First-principles data

| compound | space group | method | remark | ΔHf [eV atom⁻¹] | measured |
|---|---|---|---|---|---|
| Y5GeTe4 | I4/m | PET-OMAD-S (machine-learned potential) | - | -1.38 | - |
| SiO₂ | P2₁/c, No. 14 | r²SCAN+D3(BJ) | doubtful: it includes the strain energy of another functional's geometry | -3.03 | SiO2 (low quartz (α), P3121): formation enthalpy -910.7 kJ/mol (298 K) |
| Fr₂SbAs₂ | C2/m, No. 12 | LAK | doubtful: it includes the strain energy of another functional's geometry | -0.45 | - |
| Cs2KMoBr4Cl2 | I4/mmm | HSE06 hybrid DFT | - | -1.62 | - |
| Mg₂Sc₂Pd₃Pt₉ | I4/mmm, No. 139 | HSE06 hybrid DFT | - | -0.91 | - |
| Ti₂PBi | P6₃/mmc, No. 194 | r²SCAN+SOC | doubtful: it includes the strain energy of another functional's geometry | -0.84 | - |
| ordered Sn₀.₁₂₅Ge₀.₇₅Si₀.₁₂₅ | I-4, No. 82 | PET-OMat-S (machine-learned potential) | - | 0.03 | - |
| ordered Pb₂CdTe₂.₅Se₀.₅ | C2/m, No. 12 | GGA-PBEsol | - | -0.35 | - |
| ordered In₂Te₀.₂₅Se₀.₂₅S₀.₅ | Cm, No. 8 | HSE06 hybrid DFT | doubtful: it includes the strain energy of another functional's geometry | -0.28 | - |
| Sr6SiGeN6 | R3 | MACE-MPA-0 (machine-learned potential) | - | -0.82 | - |
| Ca₂AgIn | Fm-3m, No. 225 | MACE-MPA-0 (machine-learned potential) | - | -0.38 | - |
| Cs2InBr4Cl | I4mm | GGA-PBEsol | - | -1.53 | - |